DFT results

At the r²SCAN+rVV10 level, a free-standing (100) film of 8 cation layers cut from rock salt (Fm-3m) ZnO (bare) (remark: not checked against measurements) shows a ⟨dM–O⟩ for surface μ_5-O of 2.13 Å and an average Bader charge of 5-fold coordinated surface O of -1.29 e.

According to r²SCAN+rVV10, a free-standing (100) film of 9 cation layers cut from rock salt (Fm-3m) MgO (bare) (remark: not checked against measurements) has a ⟨dM–O⟩ for surface μ_5-O of 2.10 Å and an average Bader charge of 5-fold coordinated surface O of -1.68 e.